Computed values

Task: estimate the MACE-MPA-0 (machine-learned potential) result for monoclinic Ba4PtP (#10) (-1% biaxial strain in the (010) plane).
Answer: volume 48.1 Å³/atom

Task: estimate the r2SCAN result for CsInCl2 (C2/c).
Answer: hole mass (harmonic mean over directions) 1.189 m_e

Q: What does r2SCAN give for α-PbO2-type MgH2 (started as Pca21)?
A: The transverse speed of sound in a polycrystal is 4.992 km/s and the elastic Debye temperature is 767.7 K.

Q: What does r²SCAN+rVV10 give for Zr2GaC MAX phase?
A: The volume is 16.9 Å³/atom.

Task: estimate the PET-OMat-S (machine-learned potential) result for Ti4Bi2Sb5As (Amm2) (-1.2% biaxial strain in the (010) plane) (remark: without LO-TO splitting).
Answer: top optical phonon 267 cm-1

Q: What does PET-OMat-S (machine-learned potential) give for tetragonal MgZn2WAs4 (#121)?
A: The bulk modulus is 55 GPa.

Task: estimate the PBEsol result for CdGePAs (I212121).
Answer: volume 23.5 Å³/atom

Task: estimate the PET-MAD-S 1.6+D3(BJ) (machine-learned potential) result for rhombohedral Cd4ZnSTe4 (#160) (remark: without LO-TO splitting).
Answer: top optical phonon 274 cm-1

Q: What does r2SCAN give for monoclinic Sr3Al2As4 (#15) (+0.75% biaxial strain in the (100) plane) (remark: without LO-TO splitting)?
A: The top optical phonon is 343 cm-1.

Q: What does PBEsol give for tetragonal CaHfV2O8 (#119) (remark: without LO-TO splitting)?
A: The top optical phonon is 908 cm-1.

Q: What does PBEsol give for rhombohedral Mg2STe (#166) (remark: without LO-TO splitting)?
A: The top optical phonon is 321 cm-1.

Q: What does GFN1-xTB (tight binding) give for orthorhombic Ga2Al3P4As (#44) (-1.2% biaxial strain in the (010) plane)?
A: The volume is 21.5 Å³/atom.

Q: What does PBEsol give for orthorhombic Ta2O5 (#65) (+0.8% biaxial strain in the (010) plane) (remark: doubtful: two programs disagree under PBEsol)?
A: The lowest optical phonon at the zone centre (negative if imaginary) is -104.0 cm⁻¹.

Task: estimate the PBEsol result for orthorhombic In3Al2P3As2 (#44) (+1% biaxial strain in the (001) plane).
Answer: lowest optical phonon at the zone centre (negative if imaginary) 46.10 cm⁻¹

Q: What does AM05 give for InAl4SbAs4 (Imm2) (+0.5% biaxial strain in the (001) plane)?
A: The energy relative to the unstrained cell is 0.359 meV/atom and the mean in-plane stress, positive in tension is 0.464 GPa.

Task: estimate the BLYP result for rhombohedral ZnAl2SnO6 (#146).
Answer: volume 10.4 Å³/atom

Q: What does r2SCAN give for orthorhombic RuB2 (+1% biaxial strain in the (100) plane, other dimensions held)?
A: The density of states within about 0.2 eV of the Fermi level is 0.188 states/eV per atom, the energy relative to the unstrained cell is 4.270 meV/atom and the mean in-plane stress, positive in tension is 7.493 GPa.

Q: What does r2SCAN give for trigonal TaVCSi (#164)?
A: The density is 9.043 g/cm³, the mean distance to the nearest neighbour is 2.222 Å, the lattice constant a is 3.088 Å, the lattice constant c is 12.10 Å and the mean distance from the Ta site to its 3 nearest neighbours is 2.175 Å.

Q: What does PBEsol give for monoclinic Pb2ZnSe3 (#9)?
A: The lowest optical phonon at the zone centre (negative if imaginary) is 21.78 cm⁻¹.

Q: What does r²SCAN+D3(BJ) give for 1T-TiSe2 (-1.2% uniaxial strain along [1-100])?
A: The density of states within about 0.2 eV of the Fermi level is 0.236 states/eV per atom, the mean Fermi velocity is 3.469 10⁵ m/s, the energy relative to the unstrained cell is 1.165 meV/atom and the uniaxial stress, positive in tension is -1.421 GPa.

Q: What does PET-OMat-S (machine-learned potential) give for tetragonal In4SnSb (#123)?
A: The energy of formation is 0.04 eV/atom.

Q: What does PET-MAD-S 1.6 (machine-learned potential) give for tetragonal RbF2 (#139)?
A: The volume is 19.1 Å³/atom.

Task: estimate the PBEsol result for W2MoGeC4 (P3m1) (on the lattice of W2MoSiC4).
Answer: density of states within about 0.2 eV of the Fermi level 0.474 states/eV per atom

Task: estimate the DD-r²SCANH result for rhombohedral H3SBr (#160) (+3% uniaxial strain along [1-100], other dimensions held).
Answer: calculated band gap 6.82 eV

Task: estimate the AM05+U+SOC result for monoclinic MgCd2ZnS4 (#6).
Answer: hole mass (harmonic mean over directions) 0.536 m_e

Task: estimate the sX-LDA result for rhombohedral MnSe (#166).
Answer: largest spin moment on one atom 4.635 μB

Q: What does optB86b-vdW give for tetragonal PdAu2In (#123)?
A: The density of states within about 0.2 eV of the Fermi level is 0.429 states/eV per atom and the mean Fermi velocity is 6.958 10⁵ m/s.

Q: What does r²SCAN+rVV10 give for trigonal Co3Ag2Cu3 (#156)?
A: The volume is 12.7 Å³/atom.

Q: What does SG4 give for AgCd2GaTe4 (Pmn21)?
A: The mean electron mass is 0.06 m_e.

Q: What does PET-OMAD-S (machine-learned potential) give for rhombohedral InAl3P2Sb2 (#160)?
A: The volume is 25.8 Å³/atom.

Q: What does HSE06 give for β-Sn (#141) (-0.5% uniaxial strain along [001])?
A: The calculated band gap is 0.00 eV.
Experimentally, unstrained Sn (I41/amd) has a band gap of 0 eV (a metal, no gap).

Task: estimate the vdW-DF2 result for monoclinic Bi3SbTe6 (#8).
Answer: energy of formation -0.19 eV/atom